Relaxed structures from a DFT study of interstitial Au in Ga3AlAs4 (P-43m)

They can include metastable forms and reference structures, such as a clean host or a free molecule. Learned potentials proposed many of the starting structures, and made any amorphous part.

A periodic cell (Al6As24AuGa18, charge +1), relaxed in r2SCAN:
49
Lattice="-5.6712 -5.6712 5.6712 -5.6712 5.6712 5.6712 -5.6712 0 -11.3425" pbc="T T T"
As -7.06 -1.405 -9.903
Ga -8.486 -0.012 -8.485
As -9.926 -1.396 -7.084
As -7.082 1.429 -7.086
Al -11.33 -5.663 -5.661
Ga -8.519 -2.821 -5.696
Al -5.653 0.051 -5.663
Ga -8.55 2.791 -5.685
As -9.926 -4.209 -4.272
As -7.074 -1.403 -4.293
As -9.964 1.41 -4.263
Ga -11.41 -2.832 -2.896
Ga -8.502 -0.006 -2.928
Ga -5.69 -2.692 -2.775
Ga -2.831 0.049 -2.796
Ga -11.322 2.843 -2.814
As -6.859 1.43 -1.539
As -7.055 -4.224 -1.42
As -9.954 -1.479 -1.409
As -15.59 -1.405 -1.404
As -4.204 -1.379 -1.373
As -12.773 1.43 -1.416
As -9.913 4.347 -1.449
Au -9.135 0.904 -0.471
Ga -8.214 3.152 -0.188
Ga -8.467 -2.839 0.005
Al -11.507 -0.068 0.046
Al -5.619 0.015 0.049
As -9.881 -4.236 1.409
As -12.87 -1.468 1.429
As -7.092 -1.384 1.43
As -4.227 1.417 1.467
As -7.014 4.336 1.486
As -10.2 1.22 1.719
Ga -11.238 -2.704 2.724
Ga -5.668 -2.811 2.839
Ga -14.173 0.087 2.812
Ga -8.49 -0.027 2.93
Ga -5.638 2.834 2.861
As -7.066 -4.234 4.272
As -9.906 -1.436 4.321
As -7.075 1.442 4.267
Ga -8.506 -2.871 5.703
Al -5.693 -0.006 5.667
Al -11.295 0.057 5.679
Ga -8.47 2.849 5.696
As -7.127 -1.393 7.077
As -9.904 1.461 7.1
Ga -8.521 0.018 8.512

A periodic cell (Al6As24AuGa18, charge +1), relaxed in r2SCAN with forces of up to 0.19 eV/Å left:
49
Lattice="-5.6712 -5.6712 5.6712 -5.6712 5.6712 5.6712 -5.6712 0 -11.3425" pbc="T T T"
Al -5.696 -0.003 -11.311
As -7.094 -1.428 -9.901
Ga -8.488 0.001 -8.495
As -9.854 -1.456 -7.076
As -7.088 1.382 -7.045
As -9.949 4.195 -6.997
Al -11.226 -0.054 -5.689
Ga -8.495 -2.883 -5.627
Al -5.676 -0.043 -5.641
Ga -8.489 2.782 -5.613
As -9.921 -4.295 -4.23
As -12.683 -1.602 -4.205
As -7.102 -1.444 -4.231
As -9.913 1.38 -4.212
As -4.272 1.4 -4.241
Ga -2.852 -0.018 -2.854
Ga -8.493 -0.03 -2.804
Ga -11.356 2.795 -2.823
Ga -5.668 2.818 -2.801
Ga -11.237 -2.921 -2.7
Ga -14.215 -0.063 -2.658
As -4.318 -1.403 -1.454
As -9.893 -1.425 -1.358
As -12.751 1.387 -1.374
As -7.098 1.404 -1.396
As -9.947 4.221 -1.407
Ga -8.503 -2.887 0.024
Al -11.349 -0.036 0.035
Al -5.707 -0.014 0.02
Ga -8.541 2.793 0.002
As -12.757 -1.45 1.443
As -7.113 -1.443 1.42
As -9.954 1.397 1.429
As -4.267 1.376 1.432
As -7.132 4.229 1.401
Ga -14.188 -0.055 2.849
Ga -8.528 -0.023 2.806
Ga -11.379 2.793 2.836
Ga -5.601 2.922 2.765
Ga -5.769 -2.74 2.97
As -6.998 1.402 4.091
As -12.79 1.386 4.245
As -7.119 -4.299 4.267
As -9.916 -1.422 4.29
Ga -8.522 -2.9 5.686
Al -11.402 -0.019 5.671
Ga -8.605 2.969 5.675
Au -7.953 0.611 6.289
As -10.161 1.44 7.2

A periodic cell (Al6As24AuGa18, atomic moments summing to 0.5 μB), relaxed in r2SCAN:
49
Lattice="-5.6712 -5.6712 5.6712 -5.6712 5.6712 5.6712 -5.6712 0 -11.3425" pbc="T T T"
As -7.072 -1.386 -9.907
Ga -8.484 0.037 -8.51
As -7.089 1.458 -7.1
As -9.887 -1.332 -7.038
Al -11.328 -5.661 -5.657
Ga -8.51 -2.806 -5.655
Al -5.705 0.015 -5.696
Ga -8.519 2.858 -5.682
Al -11.352 0.042 -5.64
As -9.934 -4.223 -4.256
As -7.106 -1.381 -4.263
As -4.34 1.435 -4.252
As -9.933 1.461 -4.251
As -12.757 -1.389 -4.246
Ga -5.698 -2.812 -2.864
Ga -8.514 0.039 -2.861
Ga -11.35 -2.808 -2.85
Ga -2.932 -0.067 -2.756
Ga -14.152 0.008 -2.803
Ga -11.348 2.857 -2.821
As -9.973 -1.338 -1.46
As -4.32 -1.461 -1.35
As -7.105 1.438 -1.435
As -12.768 1.454 -1.398
As -9.938 4.27 -1.409
Ga -8.576 -2.759 -0.064
Al -11.373 0.034 0.01
Al -5.687 0.061 0.004
Ga -8.539 2.811 -0.01
Au -7.09 -4.271 1.436
As -12.784 -1.394 1.402
As -7.106 -1.314 1.428
As -9.956 1.434 1.427
As -4.245 1.434 1.425
As -7.101 4.167 1.425
Ga -11.385 -2.804 2.83
Ga -14.215 -0.002 2.812
Ga -5.606 -2.749 2.902
Ga -8.531 0.057 2.86
Ga -5.664 2.807 2.859
As -9.916 -1.429 4.234
As -12.773 1.424 4.176
As -7.108 -4.239 4.331
As -7.096 1.436 4.283
Al -11.311 -0.024 5.638
Ga -8.515 -2.804 5.704
Ga -8.476 2.863 5.7
As -9.85 1.429 7.103
As -9.931 -1.4 9.923

A periodic cell (Al6As24AuGa18, atomic moments summing to 0.5 μB), relaxed in r2SCAN:
49
Lattice="-5.6712 -5.6712 5.6712 -5.6712 5.6712 5.6712 -5.6712 0 -11.3425" pbc="T T T"
As -7.111 1.55 -7.064
Au -7.324 -1.173 -6.875
Ga -8.595 -2.956 -5.569
Al -5.611 0.074 -5.584
Ga -8.563 2.878 -5.616
As -10.006 -4.31 -4.157
As -9.963 1.434 -4.218
As -7.092 -1.421 -4.129
Ga -11.361 -2.759 -2.827
Ga -8.539 0.031 -2.805
Ga -2.86 0.016 -2.811
Ga -11.391 2.884 -2.77
As -7.095 -4.251 -1.376
As -9.927 -1.4 -1.396
As -4.269 -1.406 -1.399
As -12.796 1.34 -1.389
As -7.096 1.434 -1.405
As -9.878 4.27 -1.35
Ga -8.505 -2.811 0.006
Al -11.355 -0.025 0.029
Al -5.698 0.015 -0.007
Al -0.034 0.008 0.002
Ga -8.492 2.822 0.039
As -7.101 -1.396 1.416
As -1.46 -1.416 1.36
As -9.939 1.417 1.428
As -4.341 1.52 1.368
As -7.117 4.28 1.445
As -9.909 -4.177 1.481
As -12.781 -1.404 1.455
Ga -2.947 0.085 2.704
Ga -5.728 -2.859 2.814
Ga -8.523 0.01 2.833
Ga -11.363 -2.794 2.881
Ga -14.169 -0.007 2.888
Ga -11.328 2.803 2.887
Ga -5.726 2.878 2.869
As -7.121 -4.248 4.268
As -9.942 -1.374 4.267
As -4.376 -1.427 4.254
As -7.117 1.425 4.25
As -4.293 4.269 4.276
Ga -8.52 -2.798 5.646
Al -11.359 0.009 5.706
Al -5.701 0.037 5.687
Ga -8.546 2.815 5.661
As -7.111 -1.398 7.071
As -9.941 1.414 7.109
Ga -8.537 -0.036 8.511

A periodic cell (Al6As24AuGa18, charge -1), relaxed in r2SCAN with forces of up to 0.16 eV/Å left:
49
Lattice="-5.6712 -5.6712 5.6712 -5.6712 5.6712 5.6712 -5.6712 0 -11.3425" pbc="T T T"
As -7.107 1.419 -7.108
Ga -8.575 -2.823 -5.716
Al -5.674 0.01 -5.688
Ga -8.47 2.87 -5.69
As -9.822 1.334 -4.398
As -9.945 -4.255 -4.279
As -7.082 -1.461 -4.319
As -4.295 1.444 -4.254
Au -11.835 2.592 -3.459
Ga -11.367 -2.875 -2.867
Ga -5.691 -2.834 -2.87
Ga -8.468 -0.066 -2.861
Ga -2.877 0.061 -2.825
Ga -10.204 1.816 -1.727
As -4.336 -1.371 -1.478
As -7.097 -4.236 -1.447
As -9.947 -1.471 -1.448
As -12.915 1.377 -1.418
As -7.1 1.46 -1.418
As -9.873 4.328 -1.382
Al -11.328 0.047 -0.051
Ga -8.535 -2.856 -0.022
Al -5.696 0.041 -0.011
Ga -8.44 2.949 0.099
As -1.628 -1.194 1.221
As -12.734 -1.384 1.4
As -7.13 -1.384 1.373
As -9.914 1.44 1.443
As -4.322 1.487 1.416
As -7.052 4.352 1.494
Ga -11.357 -2.807 2.837
Ga -5.707 -2.8 2.757
Ga -14.175 0.014 2.813
Ga -8.521 0.012 2.844
Ga -2.917 0.059 2.819
Ga -5.716 2.866 2.869
As -7.111 -4.173 4.206
As -4.317 -1.403 4.199
As -9.949 -1.393 4.261
As -7.133 1.438 4.26
As -4.299 4.249 4.274
Al -5.711 -5.606 5.611
Al -5.709 -0.002 5.649
Ga -8.588 2.908 5.602
Ga -8.529 -2.807 5.67
Al -11.356 0.042 5.659
As -9.942 1.449 7.049
As -7.116 -1.406 7.092
Ga -8.592 -0.026 8.491

A periodic cell (Al6As24AuGa18, charge -1), relaxed in r2SCAN with forces of up to 0.15 eV/Å left:
49
Lattice="-5.6712 -5.6712 5.6712 -5.6712 5.6712 5.6712 -5.6712 0 -11.3425" pbc="T T T"
As -7.105 1.366 -7.077
Ga -8.499 2.794 -5.677
Ga -8.594 -2.83 -5.615
Al -5.683 -0.016 -5.639
Al -11.366 5.631 -5.606
As -9.889 1.258 -4.284
As -9.984 -4.208 -4.175
As -7.106 -1.446 -4.244
As -4.288 1.399 -4.194
Ga -10.222 3.954 -3.891
Au -11.791 2.282 -2.91
Ga -11.406 -2.833 -2.783
Ga -5.699 -2.842 -2.821
Ga -8.516 -0.071 -2.791
Ga -2.864 -0.008 -2.781
Ga -5.707 2.778 -2.752
As -9.983 -1.431 -1.363
As -4.311 -1.427 -1.399
As -7.135 1.371 -1.358
As -7.081 -4.203 -1.338
As -9.948 4.245 -1.332
As -13.031 1.173 -1.166
Al -5.716 -0.03 0.047
Ga -8.546 2.819 0.037
Ga -8.564 -2.836 0.059
Al -11.398 -0.057 0.093
As -1.58 -1.426 1.416
As -4.315 1.402 1.448
As -12.767 -1.467 1.524
As -7.138 -1.43 1.467
As -9.965 1.395 1.458
As -7.143 4.231 1.463
Ga -5.724 -2.867 2.856
Ga -8.574 -0.03 2.88
Ga -2.905 -0.017 2.865
Ga -5.765 2.773 2.859
Ga -14.172 0.061 2.951
As -4.351 4.161 4.247
As -7.111 -4.27 4.298
As -4.316 -1.45 4.263
As -9.979 -1.444 4.312
As -7.162 1.372 4.296
Ga -8.543 -2.861 5.712
Al -5.728 -0.058 5.691
Al -11.395 -0.018 5.725
Ga -8.593 2.808 5.676
As -7.15 -1.436 7.138
As -9.984 1.388 7.12
Ga -8.628 -0.082 8.551

A periodic cell (Al12As48AuGa36, charge -1), relaxed in r2SCAN with forces of up to 0.17 eV/Å left:
97
Lattice="5.6712 11.3425 5.6712 5.6712 5.6712 -11.3425 -5.6712 11.3425 -5.6712" pbc="T T T"
As 1.26 18.619 -15.413
Ga 0.004 14.207 -14.18
As 1.423 15.634 -12.774
As 4.213 24.063 -12.757
As 4.261 12.721 -12.703
Ga 2.866 14.213 -11.373
Al 0.011 17.064 -11.365
Ga 2.857 8.514 -11.328
Al 5.671 11.313 -11.297
Al 0.01 11.354 -11.348
Ga 2.841 19.87 -11.337
As 1.462 12.789 -9.991
As -1.402 15.655 -9.985
As 4.199 9.976 -9.881
As 7.083 12.77 -9.92
As 4.269 15.624 -9.928
As 1.421 18.462 -9.923
As 4.26 21.289 -9.916
Ga 0.129 14.304 -8.663
Ga 2.851 5.691 -8.512
Ga 0.003 8.534 -8.503
Ga 8.477 11.317 -8.507
Ga -2.834 11.373 -8.474
Ga 2.793 11.39 -8.482
Ga 5.681 14.199 -8.498
Ga 2.875 17.064 -8.511
Ga 5.7 19.872 -8.505
Ga 2.843 22.709 -8.5
Ga 5.528 8.64 -8.338
As -1.271 12.94 -7.252
As 1.368 9.976 -7.063
As 4.256 12.787 -7.082
As 1.467 15.644 -7.128
As 7.101 15.622 -7.081
As 4.285 18.469 -7.084
As 1.422 21.292 -7.086
As 7.11 21.285 -7.086
As 4.269 24.124 -7.089
As 4.186 7.124 -7.023
As 7.066 9.987 -7.017
Ga 2.841 2.85 -5.672
Al 0.007 5.688 -5.667
Ga -2.828 8.542 -5.667
Al -5.545 11.37 -5.663
Au -2.838 11.354 -5.653
Al -0.12 11.367 -5.664
Ga -2.845 14.126 -5.664
Ga 2.822 14.189 -5.675
Ga 8.531 14.204 -5.663
Al -0.002 16.981 -5.707
Al 5.678 17.029 -5.663
Ga 2.846 19.871 -5.667
Ga 2.782 8.548 -5.633
Al 5.664 11.396 -5.628
As 1.381 12.771 -4.274
As -1.43 15.593 -4.266
As 4.251 15.61 -4.258
As 9.964 15.644 -4.272
As 1.427 18.383 -4.32
As 1.446 7.061 -4.237
As 4.243 9.956 -4.24
As 7.095 12.807 -4.234
As 7.087 18.452 -4.249
As 4.256 21.3 -4.249
As -1.279 9.786 -4.092
Ga -2.829 11.371 -2.869
Ga -0.091 19.708 -2.945
Ga 0.002 2.85 -2.827
Ga 2.861 5.647 -2.828
Ga -2.831 5.695 -2.835
Ga 5.67 8.527 -2.828
Ga 2.816 11.37 -2.838
Ga 0.004 14.2 -2.834
Ga 5.672 14.208 -2.818
Ga 2.849 17.032 -2.832
Ga 0.104 8.374 -2.707
As 1.293 21.134 -1.573
As 1.421 4.254 -1.401
As 4.258 7.096 -1.418
As 1.438 9.945 -1.392
As -1.411 12.784 -1.415
As 4.251 12.78 -1.414
As 1.425 15.619 -1.417
As 7.096 15.626 -1.417
As 4.265 18.452 -1.413
Ga 2.838 8.513 0.004
Al 0.01 11.364 0.001
Al 5.672 11.359 0.006
Ga 2.846 14.202 0.007
Al 0.006 17.025 0.007
As 4.242 9.936 1.401
As 1.434 12.777 1.417
As 7.086 12.783 1.415
As 4.262 15.62 1.423
As 1.415 18.454 1.416
Ga 2.862 11.365 2.851
As 4.294 12.764 4.283

A periodic cell (Al6As24AuGa18, charge +1), relaxed in r2SCAN with forces of up to 0.12 eV/Å left:
49
Lattice="-5.6712 -5.6712 5.6712 -5.6712 5.6712 5.6712 -5.6712 0 -11.3425" pbc="T T T"
As -7.096 1.396 -7.084
Ga -8.508 -2.789 -5.674
Al -5.67 0 -5.662
Ga -8.502 2.806 -5.675
As -9.916 1.403 -4.26
As -4.217 1.388 -4.268
As -10.011 -4.152 -4.168
As -7.073 -1.414 -4.247
Ga -11.26 2.933 -2.939
Ga -8.499 -0.01 -2.841
Ga -2.815 -0.016 -2.831
Ga -11.434 -2.726 -2.722
Ga -5.556 2.702 -2.717
As -12.684 1.498 -1.5
As -7.068 -4.231 -1.415
As -9.908 -1.388 -1.385
As -4.245 -1.414 -1.425
As -7.105 1.38 -1.386
As -9.917 4.269 -1.412
Ga -8.495 -2.833 0.004
Au -14.186 -0.041 0.026
Al -11.335 0.015 0.02
Al -5.666 -0.03 0
Ga -8.516 2.834 -0.01
As -7.091 -1.416 1.419
As -1.423 -1.393 1.379
As -9.923 1.429 1.421
As -4.23 1.387 1.381
As -7.098 4.261 1.386
As -12.643 -1.515 1.523
Ga -5.776 2.708 2.72
Ga -5.682 -2.828 2.83
Ga -8.521 -0.014 2.82
Ga -2.837 -0.011 2.827
Ga -11.326 2.844 2.835
Ga -14.154 0.016 2.872
As -4.351 4.167 4.142
As -7.084 -4.246 4.243
As -4.262 -1.412 4.237
As -9.905 -1.408 4.278
As -7.118 1.386 4.262
Al -5.671 -5.65 5.65
Ga -8.488 -2.837 5.672
Al -11.339 0.008 5.668
Al -5.662 0.001 5.657
Ga -8.512 2.839 5.657
As -7.09 -1.398 7.074
As -9.942 1.444 7.076
Ga -8.528 0.015 8.458

A periodic cell (Al6As24AuGa18, atomic moments summing to 0.5 μB), relaxed in r2SCAN:
49
Lattice="-5.6712 -5.6712 5.6712 -5.6712 5.6712 5.6712 -5.6712 0 -11.3425" pbc="T T T"
As -7.082 1.392 -7.108
As -9.9 4.235 -7.078
Ga -8.582 -2.702 -5.767
Al -5.662 0.022 -5.663
Ga -8.497 2.776 -5.681
As -7.099 -1.362 -4.267
As -9.915 1.395 -4.253
As -10.034 -4.264 -4.235
As -4.211 1.386 -4.246
Ga -11.329 2.845 -2.9
Ga -11.374 -2.818 -2.822
Ga -8.488 0.023 -2.817
Ga -2.821 -0.045 -2.825
Ga -5.604 2.756 -2.785
As -12.72 1.401 -1.538
As -9.864 -1.48 -1.448
As -4.279 -1.451 -1.448
As -7.064 1.394 -1.383
As -9.969 4.159 -1.344
Ga -8.478 -2.861 0.031
Al -11.222 -0.068 -0.039
Al -5.644 -0.033 0.003
Ga -8.451 2.804 0.044
Au -13.068 1.113 1.112
As -12.708 -1.576 1.436
As -7.07 -1.428 1.42
As -9.84 1.37 1.428
As -4.238 1.414 1.395
As -7.05 4.24 1.438
Ga -5.683 -2.866 2.806
Ga -2.819 0.007 2.789
Ga -11.388 2.754 2.779
Ga -5.639 2.818 2.84
Ga -8.45 -0.023 2.868
Ga -14.219 -0.112 2.989
As -7.082 -4.273 4.234
As -4.319 -1.355 4.172
As -9.89 -1.433 4.262
As -12.748 1.374 4.33
As -7.07 1.428 4.269
Ga -8.522 2.84 5.649
Al -5.681 5.647 5.641
Ga -8.481 -2.854 5.659
Al -11.299 -0.033 5.698
Al -5.683 0.011 5.682
As -7.087 -1.425 7.072
As -9.908 1.412 7.084
As -7.099 4.25 7.053
Ga -8.519 -0.033 8.481

A periodic cell (Al6As24AuGa18, charge +2, atomic moments summing to 0.6 μB), relaxed in r2SCAN with forces of up to 0.10 eV/Å left:
49
Lattice="-5.6712 -5.6712 5.6712 -5.6712 5.6712 5.6712 -5.6712 0 -11.3425" pbc="T T T"
As -7.091 1.394 -7.086
Ga -8.505 -2.776 -5.676
Al -5.662 0.001 -5.66
Ga -8.504 2.779 -5.675
As -9.92 1.4 -4.258
As -9.994 -4.139 -4.174
As -7.067 -1.404 -4.247
Ga -11.257 2.927 -2.936
Ga -8.497 -0.012 -2.842
Ga -2.808 -0.022 -2.823
Ga -11.438 -2.731 -2.727
Ga -5.542 2.681 -2.711
As -12.699 1.508 -1.494
As -7.064 -4.219 -1.417
As -9.911 -1.387 -1.393
As -4.245 -1.408 -1.422
As -7.109 1.386 -1.388
As -9.918 4.272 -1.413
Ga -8.5 -2.827 -0.003
Au -14.188 -0.06 0.029
Al -11.329 0.009 0.019
Al -5.667 -0.029 -0.001
Ga -8.514 2.836 -0.014
As -9.875 -4.28 1.402
As -7.091 -1.409 1.417
As -1.421 -1.394 1.388
As -9.925 1.438 1.417
As -4.226 1.393 1.384
As -7.093 4.265 1.392
As -12.635 -1.513 1.523
Ga -5.789 2.687 2.714
Ga -5.689 -2.825 2.829
Ga -8.527 -0.018 2.813
Ga -2.838 -0.014 2.827
Ga -11.319 2.847 2.836
Ga -14.139 -0.003 2.878
As -4.358 4.17 4.142
As -7.084 -4.236 4.249
As -4.266 -1.402 4.236
As -9.912 -1.403 4.272
As -7.129 1.389 4.264
Al -5.679 -5.661 5.651
Ga -8.493 -2.835 5.674
Al -11.34 0.005 5.668
Al -5.668 0 5.656
Ga -8.507 2.843 5.663
As -7.093 -1.395 7.074
As -9.945 1.455 7.079
Ga -8.541 0.002 8.453

A periodic cell (Al12As48AuGa36, charge +1), relaxed in r2SCAN:
97
Lattice="5.6712 11.3425 5.6712 5.6712 5.6712 -11.3425 -5.6712 11.3425 -5.6712" pbc="T T T"
As 1.206 18.528 -15.527
Ga 2.756 16.993 -13.989
As 4.249 12.758 -12.741
As 1.356 15.529 -12.719
As 4.252 18.446 -12.717
As 4.266 24.124 -12.739
Ga 2.838 8.513 -11.333
Al 0.001 11.357 -11.334
Al 5.67 11.357 -11.326
Ga 2.856 14.177 -11.319
Al -0.002 17.032 -11.328
Al 5.674 17.026 -11.31
Ga 2.842 19.867 -11.297
As 4.25 9.952 -9.923
As 1.42 12.776 -9.917
As 7.088 12.773 -9.921
As -1.419 15.616 -9.928
As 4.261 15.603 -9.911
As 1.419 18.433 -9.913
As 7.086 18.446 -9.914
As 4.264 21.284 -9.903
As 7.085 24.086 -9.927
Ga 2.835 5.685 -8.501
Ga 2.846 11.368 -8.512
Ga 8.516 11.388 -8.491
Ga 5.677 14.185 -8.493
Ga 0.1 14.302 -8.536
Ga 2.862 17.039 -8.498
Ga 8.5 17.019 -8.51
Ga 5.686 19.868 -8.489
Ga 2.83 22.689 -8.494
Ga 5.639 25.493 -8.537
Ga 5.605 8.647 -8.366
As 1.467 9.871 -7.153
As -1.345 12.785 -7.241
As 4.247 7.094 -7.061
As 4.261 12.764 -7.082
As 7.091 15.603 -7.085
As 4.272 18.447 -7.08
As 9.908 18.436 -7.093
As 1.413 21.275 -7.08
As 7.098 21.287 -7.066
As 4.248 24.101 -7.079
As 7.123 9.984 -7.031
As 1.458 15.648 -7.047
Ga 2.837 2.843 -5.673
Al -0.002 5.683 -5.661
Al 0.131 11.272 -5.735
Ga 2.861 14.18 -5.658
Ga 8.492 14.179 -5.661
Ga -2.903 14.359 -5.708
Al 5.676 17.014 -5.674
Al 11.3 17.023 -5.666
Al 0.004 17.052 -5.657
Ga 2.832 19.848 -5.676
Ga 2.84 8.509 -5.649
Al 5.67 11.372 -5.637
Au -2.169 12.046 -4.937
As 1.438 12.743 -4.268
As 9.906 15.6 -4.252
As 7.092 18.427 -4.263
As 4.256 21.263 -4.273
As 1.419 7.1 -4.241
As -1.32 9.756 -4.246
As 4.258 9.931 -4.246
As 7.085 12.777 -4.227
As -1.417 15.64 -4.243
As 4.267 15.603 -4.249
As 1.422 18.448 -4.236
Ga -0.013 14.153 -2.862
Ga 5.654 19.827 -2.86
Ga 2.831 22.679 -2.878
Ga -2.834 5.669 -2.833
Ga 2.853 5.693 -2.843
Ga 5.676 8.516 -2.829
Ga 2.861 11.357 -2.827
Ga 5.679 14.201 -2.815
Ga 2.827 16.996 -2.843
Ga 0.02 19.87 -2.807
Ga 0.104 8.474 -2.703
As 1.356 4.298 -1.487
As 4.256 7.104 -1.412
As 1.463 9.964 -1.361
As 4.26 12.778 -1.408
As 1.393 15.584 -1.434
As 7.096 15.622 -1.398
As 4.251 18.407 -1.432
As 1.438 21.302 -1.384
Ga 2.866 8.517 0.036
Al 5.667 11.349 -0.003
Ga 2.819 14.184 -0.008
Al -0.004 17.005 -0.003
Ga 2.834 19.805 -0.013
As 4.277 9.941 1.441
As 7.084 12.766 1.403
As 4.24 15.606 1.401
Ga 5.635 14.158 2.802

A periodic cell (Al12As48AuGa36, charge -1), relaxed in r2SCAN:
97
Lattice="5.6712 11.3425 5.6712 5.6712 5.6712 -11.3425 -5.6712 11.3425 -5.6712" pbc="T T T"
As 1.42 18.437 -15.586
Ga 2.838 17.014 -14.174
As 1.412 15.585 -12.777
As 4.248 24.091 -12.742
Al 0.019 11.361 -11.351
Ga 2.849 14.192 -11.353
Al -0.015 16.988 -11.36
Ga 2.866 19.854 -11.363
Al 5.672 5.679 -11.327
Ga 2.833 8.503 -11.33
Al 5.662 11.34 -11.332
As 4.298 15.599 -9.96
As 1.506 18.339 -10.048
As 4.251 9.923 -9.913
As 1.431 12.771 -9.944
As 7.072 12.754 -9.91
As -1.423 15.587 -9.917
As 4.269 21.258 -9.915
Ga 2.842 5.668 -8.494
Ga 0.001 8.506 -8.505
Ga 5.67 8.503 -8.49
Ga -2.846 11.365 -8.484
Ga 2.834 11.354 -8.506
Ga 0.001 14.156 -8.508
Ga 5.671 14.187 -8.526
Ga 2.88 16.963 -8.494
Ga 5.69 19.833 -8.498
Ga 2.853 22.675 -8.487
Ga 5.687 25.511 -8.519
Ga 1.134 18.809 -7.386
As 4.239 7.095 -7.077
As 1.371 9.946 -7.124
As 7.095 9.926 -7.085
As -1.434 12.777 -7.071
As 4.272 12.783 -7.118
As 1.428 15.537 -7.085
As 7.089 15.582 -7.087
As 4.292 18.435 -7.052
As 9.906 18.411 -7.079
As 7.095 21.268 -7.085
As 4.27 24.113 -7.094
As 1.47 21.313 -7.039
Al 0.003 5.668 -5.666
Ga -2.828 8.508 -5.668
Ga 2.778 8.544 -5.717
Al -0.011 11.355 -5.671
Al 5.679 11.377 -5.71
Ga 2.841 14.141 -5.669
Ga 8.503 14.168 -5.658
Al 5.691 16.998 -5.659
Al 0.052 17.059 -5.703
Ga 2.836 25.512 -5.666
Ga -2.833 14.204 -5.647
Ga 2.909 19.927 -5.575
As 4.063 10.136 -4.448
As 1.41 7.09 -4.269
As -1.413 9.927 -4.252
As -1.396 15.639 -4.266
As 4.247 15.593 -4.253
As 9.928 15.595 -4.252
As 7.095 12.747 -4.242
As 1.379 12.79 -4.25
As 1.454 18.443 -4.19
As 7.09 18.422 -4.243
As 4.313 21.328 -4.195
Au 5.171 8.266 -3.406
Ga -0.02 14.207 -2.854
Ga 2.774 5.626 -2.839
Ga 0.007 8.502 -2.837
Ga 2.788 11.382 -2.839
Ga 5.666 14.17 -2.839
Ga 2.843 17.001 -2.797
Ga 0.006 19.838 -2.801
As 1.373 4.224 -1.404
As 4.114 7.021 -1.388
As -1.415 7.084 -1.419
As 1.421 9.926 -1.421
As 4.261 12.743 -1.413
As -1.399 12.771 -1.44
As 1.415 15.577 -1.404
As 7.085 15.588 -1.414
As 4.266 18.429 -1.407
As 1.415 21.278 -1.398
Ga 2.81 8.496 0.013
Al 5.683 11.322 0.01
Al 0.014 11.354 -0.028
Ga 2.846 14.16 0.001
Al 0.004 16.999 0.004
As 4.262 9.901 1.423
As 1.425 12.747 1.416
As 7.074 12.761 1.427
As 4.258 15.587 1.416
As 1.424 18.419 1.406
Ga 2.836 5.669 2.83
Ga 2.836 11.319 2.833
Ga 2.842 17.007 2.832
Ga 5.65 14.153 2.851

A periodic cell (Al12As48AuGa36, atomic moments summing to 0.6 μB), relaxed in r2SCAN:
97
Lattice="5.6712 11.3425 5.6712 5.6712 5.6712 -11.3425 -5.6712 11.3425 -5.6712" pbc="T T T"
As 1.308 18.574 -15.474
Ga 2.833 11.352 -14.178
Ga -0.002 14.198 -14.169
Ga 2.84 17.036 -14.154
As 1.414 15.617 -12.752
As 4.255 12.726 -12.722
As 4.223 24.081 -12.749
Al 0.003 11.357 -11.353
Ga 2.858 14.201 -11.356
Al 0.002 17.055 -11.353
Ga 2.846 8.512 -11.34
Al 5.671 11.333 -11.306
Ga 2.844 19.869 -11.329
Al 5.675 22.699 -11.336
As 1.44 12.776 -9.964
As -1.414 15.635 -9.965
As 4.213 9.961 -9.904
As 7.088 12.77 -9.919
As 4.265 15.618 -9.926
As 1.422 18.451 -9.923
As 4.265 21.286 -9.917
As 7.082 24.12 -9.914
Ga 0.099 14.287 -8.62
Ga 2.839 5.685 -8.513
Ga 0.011 8.526 -8.505
Ga 8.488 11.335 -8.504
Ga 2.81 11.38 -8.489
Ga 5.672 14.192 -8.5
Ga 2.861 17.05 -8.508
Ga 8.515 17.03 -8.494
Ga 5.687 19.868 -8.501
Ga 2.839 22.699 -8.504
Ga 5.555 8.628 -8.377
As -1.328 12.888 -7.198
As 4.205 7.111 -7.051
As 1.394 9.958 -7.071
As 4.252 12.779 -7.077
As 1.452 15.627 -7.102
As 7.089 15.613 -7.083
As 4.272 18.456 -7.084
As 1.414 21.285 -7.087
As 7.098 21.28 -7.081
As 4.251 24.118 -7.085
As 7.082 9.969 -7.036
Ga 2.831 2.848 -5.674
Al 0.003 5.686 -5.671
Ga -2.827 8.501 -5.663
Al -5.626 11.359 -5.67
Al -0.05 11.357 -5.66
Ga -2.839 14.209 -5.663
Ga 2.83 14.188 -5.664
Ga 8.513 14.203 -5.664
Al 0.003 17.004 -5.694
Al 5.675 17.029 -5.666
Ga 2.839 19.867 -5.676
Ga 2.804 8.539 -5.642
Au -2.843 11.322 -5.644
Al 5.67 11.386 -5.64
As 1.397 12.769 -4.258
As 4.257 15.61 -4.255
As 9.948 15.62 -4.257
As 1.431 18.402 -4.293
As 7.091 18.446 -4.254
As 4.268 21.277 -4.262
As 1.44 7.064 -4.24
As 4.25 9.951 -4.247
As 7.095 12.793 -4.235
As -1.407 15.613 -4.246
As -1.299 9.818 -4.116
Ga -0.096 19.737 -2.94
Ga 2.834 22.697 -2.861
Ga -0.005 2.861 -2.835
Ga 2.86 5.664 -2.826
Ga 5.669 8.523 -2.834
Ga 2.829 11.364 -2.836
Ga 0.011 14.198 -2.828
Ga 5.672 14.202 -2.824
Ga 2.844 17.021 -2.832
Ga 0.109 8.395 -2.707
As 1.313 21.165 -1.54
As 1.41 4.273 -1.413
As 4.258 7.1 -1.412
As 1.441 9.946 -1.386
As -1.405 12.786 -1.406
As 4.253 12.775 -1.415
As 1.421 15.617 -1.408
As 7.092 15.618 -1.416
As 4.266 18.446 -1.424
Ga 2.841 8.517 0.01
Al 0.008 11.363 0.008
Al 5.671 11.359 -0.002
Ga 2.84 14.193 0.004
As 4.242 9.945 1.404
As 1.427 12.774 1.424
As 7.076 12.783 1.417
As 4.255 15.62 1.413
As 4.278 12.77 4.261
